Q: What does PET-MAD-S 1.6 (machine-learned potential) give for ordered Al<sub>2.5</sub>In<sub>0.5</sub>N<sub>2</sub>As (space group Cm, #8) (+2.4% uniaxial strain along [001])?
A: The strain energy is 3.640 meV atom⁻¹ and the applied uniaxial stress (σ > 0 for tension) is 3.284 GPa.

Task: estimate the MACE-MPA-0 (machine-learned potential) result for TaMnB<sub>2</sub> (space group Amm2, #38) (-0.75% biaxial strain in the (010) plane).
Answer: strain energy 1.569 meV atom⁻¹ and mean in-plane normal stress in the tension-positive convention -3.445 GPa

Q: What does PET-OMat-S (machine-learned potential) give for Ti3SiO8 (space group C2/m) (-0.8% biaxial strain in the (001) plane)?
A: The strain energy is 1.472 meV atom⁻¹ and the mean in-plane normal stress in the tension-positive convention is -2.991 GPa.

Q: What does PET-OMat-S (machine-learned potential) give for eta2-AlCu (+2.4% biaxial strain in the (100) plane, other dimensions held)?
A: The strain energy is 12.11 meV atom⁻¹ and the mean in-plane normal stress in the tension-positive convention is 5.431 GPa.

Q: What does PET-OMAD-S (machine-learned potential) give for IrCu<sub>2</sub>Al<sub>3</sub> (space group Cmmm, #65) (+2.4% biaxial strain in the (001) plane)?
A: The strain energy is 7.038 meV atom⁻¹ and the mean in-plane normal stress in the tension-positive convention is 3.652 GPa.

Q: What does PET-MAD-S 1.6 (machine-learned potential) give for AuCuGe2 (space group P-3m1) (-1% biaxial strain in the (10-10) plane)?
A: The strain energy is 1.486 meV atom⁻¹ and the mean in-plane normal stress in the tension-positive convention is -1.334 GPa.

Q: What does DFT (PBEsol) give for ordered In<sub>0.5</sub>Ga<sub>0.5</sub>N (space group R3m, #160) (+0.75% biaxial strain in the (0001) plane)?
A: The strain energy is 1.348 meV atom⁻¹ and the mean in-plane normal stress in the tension-positive convention is 2.280 GPa.

Task: estimate the PET-OMat-S (machine-learned potential) result for β-MoGe<sub>2</sub> (space group I4/mmm, #139) (+1.2% shear strain between [100] and [001]).
Answer: strain energy 0.886 meV atom⁻¹ and shear stress 1.505 GPa

Task: estimate the PET-MAD-S 1.6 (machine-learned potential) result for Ag6GaSn (space group Pmm2) (+3% biaxial strain in the (001) plane, other dimensions held).
Answer: strain energy 15.42 meV atom⁻¹ and mean in-plane normal stress in the tension-positive convention 4.240 GPa

Task: estimate the DFT (r2SCAN) result for AlN (space group Fm-3m) (-2% biaxial strain in the (111) plane).
Answer: strain energy 16.70 meV atom⁻¹ and mean in-plane normal stress in the tension-positive convention -16.90 GPa

Q: What does MACE-MPA-0 (machine-learned potential) give for ordered In<sub>0.5</sub>Ga<sub>0.5</sub>AlO<sub>3</sub> (space group R3, #146) (-3.6% biaxial strain in the (0001) plane)?
A: The strain energy is 39.20 meV atom⁻¹ and the mean in-plane normal stress in the tension-positive convention is -18.45 GPa.

Task: estimate the PET-OMAD-S (machine-learned potential) result for AuIn<sub>4</sub> (space group C2/m, #12) (+2% biaxial strain in the (100) plane).
Answer: strain energy 2.294 meV atom⁻¹ and mean in-plane normal stress in the tension-positive convention 0.748 GPa

Task: estimate the DFT (PBEsol) result for SnSi<sub>6</sub>Ge<sub>7</sub> (space group R3m, #160) (-1% uniaxial strain along [0001]).
Answer: strain energy 1.086 meV atom⁻¹ and applied uniaxial stress (σ > 0 for tension) -1.456 GPa

Task: estimate the DFT (PBEsol) result for Sn2Si3Ge5 (space group I-4m2) (+1.5% biaxial strain in the (100) plane).
Answer: strain energy 4.402 meV atom⁻¹ and mean in-plane normal stress in the tension-positive convention 1.931 GPa

Q: What does vdW-DF-cx give for ZrMo2O8 (space group C2/c) (-3% biaxial strain in the (010) plane)?
A: The strain energy is 12.52 meV atom⁻¹ and the mean in-plane normal stress in the tension-positive convention is -4.844 GPa.

Q: What does DFT (PBEsol) give for ordered CdS<sub>0.5</sub>Se<sub>0.5</sub> (space group P4/mmm, #123) (+0.8% uniaxial strain along [001])?
A: The strain energy is 0.361 meV atom⁻¹ and the applied uniaxial stress (σ > 0 for tension) is 0.859 GPa.